First-principles data

PET-OMat-S (machine-learned potential) predicts that orthorhombic tantalum vanadium oxide Ta₃VO₁₀ in Pmm2 has a lowest zone-center optical phonon frequency (negative if imaginary) of -449.5 1/cm.

RPBE gives HfNbTi2Si4 in Pmmm (at 10 GPa) a density of electronic states g(E) within roughly 0.2 eV on either side of the Fermi level of 0.509 states/eV per atom.

PET-OMAD-S (machine-learned potential) gives tetragonal GeSb₂Se₄ in I4̄m2 (under 3 GPa) an average volume per atom of 24 Å^3/atom.

DFT (PBE) gives monoclinic ZrO₂ ((001) biaxial strain, ε = +0.75%) a total energy per atom referenced to zero strain of 1.423 meV atom⁻¹ and a mean biaxial stress (tension positive) of 2.690 GPa.